DFT-r2SCAN predicts that GdAl2Si2 (P-3m1) has an average interband ε₂ between 800 and 2500 nm of 16.